ordered GaAs₀.₈Sb₀.₂ (space group Cm) by revTPSS => calculated minimum direct band gap 0.287 eV
LiNbO3 (space group P21/c), -2.25% uniaxial strain along [100], other dimensions held by GGA-PBEsol => calculated minimum direct band gap 3.455 eV [observed: unstrained LiNbO3 (R3c): smallest direct gap 4.0 eV (single crystal, 298 K, direct transition)]
Na₂CO₃ (space group C2/m), (010) in-plane biaxial strain of +3%, no out-of-plane cell relaxation by GLLB-SC => calculated minimum direct band gap 7.909 eV
ZnS (space group P3m1) by PBE0@PBE => calculated minimum direct band gap 4.155 eV [observed: ZnS (sphalerite, F-43m): band gap 3.7 eV (0 K)]
GaAl4BN6 (space group Cm), at 3 GPa by GLLB-SC => calculated minimum direct band gap 5.503 eV
CaInNH₂ (space group P6̄m2) by HSE => calculated minimum direct band gap 1.541 eV
scandium lead tantalum oxide (ScPb₂TaO₆) (space group Pmm2) by HSE => calculated minimum direct band gap 3.797 eV
SnGeSiN₄ (space group Pm), +5.4% [010]/[001] shear strain by HSE06@PBE => calculated minimum direct band gap 2.913 eV